1. Pca2₁ HfO2 with 12.5% Gd on cation sites, compensated by vacancies on 3.12% of O sites, (001) film at -2% biaxial strain, one quasi-random Hf28Gd4O62 cell, uniform polarization reversal with oxygen crossing the cation planes, through Pbcm: GGA-PBEsol (remark: not checked against measurements) polarization reversal barrier 180.5 meV per formula unit, energy of the switched state relative to the initial state, with the dopant sites unchanged 25.2 meV per formula unit, half the switched polarization along c 70.4 μC/cm²
2. cation-codoped polar orthorhombic HfO2 containing Y (12.5% of cation sites) and W (6.25% of cation sites), stress-free, one quasi-random Hf26Y4W2O64 cell, uniform polarization reversal with oxygen crossing the cation planes, through Pbcm: HSE06 on r2SCAN+rVV10 geometries (remark: not checked against measurements) polarization reversal barrier 205.3 meV per formula unit
3. wurtzite-type Al0.67Sc0.33N with magnesium substituted on 8.33% and silicon on 8.33% of the cation sites, stress-free, one quasi-random Al24Sc16Si4Mg4N48 cell, uniform polarization reversal through the layered hexagonal structure: HSE06 on r2SCAN+rVV10 geometries (remark: not checked against measurements) polarization reversal barrier 91.7 meV per formula unit
4. polar orthorhombic (Pca21) Hf0.5Zr0.5O2, (011) film at +2% biaxial strain, one quasi-random Hf16Zr16O64 cell, uniform polarization reversal with the polar and spacer layers swapping roles: DFT-LDA (remark: not checked against measurements) polarization reversal barrier 64.7 meV per formula unit, half the switched polarization along c 52.3 μC/cm²
5. Mg-substituted polar orthorhombic ZrO2 with Mg on 3.12% of cation sites, having compensating vacancies on 1.56% and uncompensated vacancies on 1.56% of its O sites, stress-free, one quasi-random Zr31MgO62 cell, lowest unconstrained path found for polarization reversal in 32 formula units: HSE06 on r2SCAN+rVV10 geometries (remark: not checked against measurements; may be too high; a path that begins at a vacancy wasn't tried) polarization reversal barrier 34.6 meV per formula unit
6. wurtzite GaN with Mg on 8.33% of the cation sites and Hf on 8.33% of the cation sites, (0001) film at +2% biaxial strain, one quasi-random Ga40Mg4Hf4N48 cell, uniform polarization reversal through the layered hexagonal structure: HSE06 on r2SCAN+rVV10 geometries (remark: not checked against measurements) polarization reversal barrier 351.7 meV per formula unit
7. orthorhombic Pca2_1 Hf0.5Zr0.5O2 with Al and Sc on 3.12% and 3.12% of the cation sites and compensating V_O on 1.56% of the O sites, stress-free, one quasi-random Hf15Zr15AlScO63 cell, uniform polarization reversal with the polar and spacer layers swapping roles: r²SCAN (remark: not checked against measurements; another path to the same state is lower) polarization reversal barrier 63.6 meV per formula unit
8. Pca2₁ Hf0.75Zr0.25O2 with 6.25% Sc on cation sites, compensated by vacancies on 1.56% of O sites, stress-free, one quasi-random Hf23Zr7Sc2O63 cell, uniform polarization reversal with oxygen crossing the cation planes, through Pbcm: r2SCAN+rVV10 (remark: not checked against measurements) polarization reversal barrier 158.4 meV per formula unit, energy of the switched state relative to the initial state, with the dopant sites unchanged 0.9 meV per formula unit, half the switched polarization along c 67.3 μC/cm²
9. cation-codoped polar orthorhombic ZrO2 containing Ba (6.25% of cation sites) and W (6.25% of cation sites), stress-free, one quasi-random Zr28Ba2W2O64 cell, uniform polarization reversal with oxygen crossing the cation planes, through Pbcm: r2SCAN+rVV10 (remark: not checked against measurements) polarization reversal barrier 101.7 meV per formula unit, energy of the switched state relative to the initial state, with the dopant sites unchanged -2.3 meV per formula unit, half the switched polarization along c 76.6 μC/cm²
10. wurtzite-type Al0.75Sc0.25N with calcium substituted on 2.08% and silicon on 2.08% of the cation sites, stress-free, one quasi-random Al34Sc12SiCaN48 cell, uniform polarization reversal through the layered hexagonal structure: GGA-PBEsol (remark: not checked against measurements) polarization reversal barrier 97.2 meV per formula unit, energy of the switched state relative to the initial state, with the dopant sites unchanged 10.5 meV per formula unit, half the switched polarization along c 116.0 μC/cm²
11. polar orthorhombic Hf0.75Zr0.25O2 (space group 29) with a cation-site Ge fraction of 6.25%, stress-free, one quasi-random Hf23Zr7Ge2O64 cell, uniform polarization reversal with oxygen crossing the cation planes, through Pbcm: GGA-PBEsol (remark: not checked against measurements) polarization reversal barrier 164.6 meV per formula unit, energy of the switched state relative to the initial state, with the dopant sites unchanged -0.1 meV per formula unit, half the switched polarization along c 76.2 μC/cm²
12. cation-deficient wurtzite ZnO with 4.17% of cation sites vacant to compensate La on 8.33% of cation sites, stress-free, one quasi-random Zn42La4O48 cell, lowest unconstrained path found for polarization reversal in 48 formula units: HSE06 on r2SCAN+rVV10 geometries (remark: not checked against measurements) polarization reversal barrier 51.2 meV per formula unit
13. wurtzite AlN with Ca on 16.7% of the cation sites and Sn on 16.7% of the cation sites, stress-free, one quasi-random Al32Ca8Sn8N48 cell, uniform polarization reversal through the layered hexagonal structure: r2SCAN+rVV10 (remark: not checked against measurements) polarization reversal barrier 248.9 meV per formula unit, energy of the switched state relative to the initial state, with the dopant sites unchanged -14.0 meV per formula unit, half the switched polarization along c 120.1 μC/cm²
14. wurtzite AlN with Ga on 4.17% of the cation sites and Gd on 4.17% of the cation sites, stress-free, one quasi-random Al44Ga2Gd2N48 cell, uniform polarization reversal through the layered hexagonal structure: DFT-LDA (remark: not checked against measurements) polarization reversal barrier 209.8 meV per formula unit, energy of the switched state relative to the initial state, with the dopant sites unchanged 0.9 meV per formula unit
15. Pca2₁ ZrO2 with 3.12% Zn on cation sites, compensated by vacancies on 1.56% of O sites, (111) film at -2% biaxial strain, one quasi-random Zr31ZnO63 cell, lowest unconstrained path found for polarization reversal in 32 formula units: HSE06 on r2SCAN+rVV10 geometries (remark: not checked against measurements) polarization reversal barrier 17.0 meV per formula unit
16. Pca2₁ Hf0.5Zr0.5O2 with 3.12% Ba on cation sites, compensated by vacancies on 1.56% of O sites, (111) film at 0% biaxial strain, one quasi-random Zr16Hf15BaO63 cell, lowest unconstrained path found for polarization reversal in 32 formula units: HSE06 on r2SCAN+rVV10 geometries (remark: not checked against measurements) polarization reversal barrier 48.6 meV per formula unit
17. polar orthorhombic (Pca21) ZrO2 with Ba on 3.12% of the cation sites and W on 3.12% of the cation sites, stress-free, one quasi-random Zr30BaWO64 cell, uniform polarization reversal through the tetragonal structure: GGA-PBEsol (remark: not checked against measurements) polarization reversal barrier 31.0 meV per formula unit, energy of the switched state relative to the initial state, with the dopant sites unchanged -10.3 meV per formula unit, half the switched polarization along c 52.6 μC/cm²
18. polar orthorhombic (Pca21) HfO2 with In on 6.25% of the cation sites and compensating vacancies on 1.56% of the O sites, (111) film at 0% biaxial strain, one quasi-random Hf30In2O63 cell, lowest unconstrained path found for polarization reversal in 32 formula units: r²SCAN (remark: not checked against measurements) polarization reversal barrier 55.5 meV per formula unit
19. polar orthorhombic HfO2 (space group 29) with a cation-site Ti fraction of 12.5%, (001) film at 0% biaxial strain, one quasi-random Hf28Ti4O64 cell, lowest unconstrained path found for polarization reversal in 32 formula units: DFT-LDA (remark: not checked against measurements; the path passes a structure below both polar states) polarization reversal barrier 29.6 meV per formula unit
20. wurtzite AlN with B on 12.5% of the cation sites and La on 12.5% of the cation sites, stress-free, one quasi-random Al36B6La6N48 cell, uniform polarization reversal through the layered hexagonal structure: GGA-PBEsol (remark: not checked against measurements) polarization reversal barrier 247.3 meV per formula unit, energy of the switched state relative to the initial state, with the dopant sites unchanged -24.4 meV per formula unit, half the switched polarization along c 128.1 μC/cm²
21. cation-codoped polar orthorhombic HfO2 containing Mg (6.25% of cation sites) and Nb (12.5% of cation sites), stress-free, one quasi-random Hf26Nb4Mg2O64 cell, uniform polarization reversal with the polar and spacer layers swapping roles: GGA-PBEsol (remark: not checked against measurements) polarization reversal barrier 64.1 meV per formula unit, energy of the switched state relative to the initial state, with the dopant sites unchanged 2.4 meV per formula unit, half the switched polarization along c 54.0 μC/cm²
22. polar orthorhombic HfO2 (space group 29) with a cation-site Ce fraction of 12.5%, (001) film at 0% biaxial strain, one quasi-random Hf28Ce4O64 cell, lowest unconstrained path found for polarization reversal in 32 formula units: DFT-LDA (remark: not checked against measurements) polarization reversal barrier 43.6 meV per formula unit
23. wurtzite Al0.75Sc0.25N with 2.08% of the anions replaced by As, stress-free, one quasi-random Al36Sc12N47As cell, lowest unconstrained path found for polarization reversal in 48 formula units: GGA-PBEsol (remark: not checked against measurements) polarization reversal barrier 65.6 meV per formula unit
24. wurtzite-type AlN with magnesium substituted on 16.7% and zirconium on 16.7% of the cation sites, (0001) film at +1% biaxial strain, one quasi-random Al32Mg8Zr8N48 cell, uniform polarization reversal through the layered hexagonal structure: HSE06 on r2SCAN+rVV10 geometries (remark: not checked against measurements) polarization reversal barrier 190.6 meV per formula unit
25. cation-codoped polar orthorhombic HfO2 containing Ca (3.12% of cation sites) and Mo (3.12% of cation sites), stress-free, one quasi-random Hf30CaMoO64 cell, uniform polarization reversal with oxygen crossing the cation planes, through Pbcm: DFT-LDA (remark: not checked against measurements) polarization reversal barrier 155.3 meV per formula unit, energy of the switched state relative to the initial state, with the dopant sites unchanged 0.6 meV per formula unit, half the switched polarization along c 67.5 μC/cm²
26. Pca2₁ HfO2 with 6.25% Sc on cation sites, compensated by vacancies on 1.56% of O sites, (111) film at +1% biaxial strain, one quasi-random Hf30Sc2O63 cell, uniform polarization reversal with the polar and spacer layers swapping roles: r2SCAN+rVV10 (remark: not checked against measurements; another path to the same state is lower) polarization reversal barrier 92.9 meV per formula unit
27. wurtzite AlN with Ca on 8.33% of the cation sites and Ti on 8.33% of the cation sites, (0001) film at 0% biaxial strain, one quasi-random Al40Ca4Ti4N48 cell, uniform polarization reversal through the layered hexagonal structure: HSE06 on r2SCAN+rVV10 geometries (remark: not checked against measurements) polarization reversal barrier 364.1 meV per formula unit
28. wurtzite-type ZnO with sodium substituted on 4.17% and indium on 4.17% of the cation sites, stress-free, one quasi-random Zn44Na2In2O48 cell, uniform polarization reversal through the layered hexagonal structure: HSE06 on r2SCAN+rVV10 geometries (remark: not checked against measurements) polarization reversal barrier 109.3 meV per formula unit
29. Ca-doped wurtzite ZnO with Ca on 16.7% of cation sites, stress-free, one quasi-random Zn40Ca8O48 cell, lowest unconstrained path found for polarization reversal in 48 formula units: DFT-LDA (remark: not checked against measurements) polarization reversal barrier 49.3 meV per formula unit
30. polar orthorhombic (Pca21) Hf0.5Zr0.5O2 with Be on 3.12% of the cation sites and compensating vacancies on 1.56% of the O sites, (111) film at 0% biaxial strain, one quasi-random Zr16Hf15BeO63 cell, lowest unconstrained path found for polarization reversal in 32 formula units: DFT-LDA (remark: not checked against measurements) polarization reversal barrier 25.6 meV per formula unit
31. polar orthorhombic (Pca21) HfO2 with N on 3.12% of the anion sites and F on 3.12% of the anion sites, stress-free, Hf32O60N2F2 cell, uniform polarization reversal through the tetragonal structure: HSE06 on r2SCAN+rVV10 geometries (remark: not checked against measurements; the tetragonal structure is distorted) polarization reversal barrier 81.6 meV per formula unit
32. Pca2₁ Hf0.5Zr0.5O2 with 3.12% Sr on cation sites, compensated by vacancies on 1.56% of O sites, (001) film at -3% biaxial strain, one quasi-random Zr16Hf15SrO63 cell, uniform polarization reversal with oxygen crossing the cation planes, through Pbcm: DFT-LDA (remark: not checked against measurements) polarization reversal barrier 114.7 meV per formula unit, energy of the switched state relative to the initial state, with the dopant sites unchanged 0.5 meV per formula unit, half the switched polarization along c 64.6 μC/cm²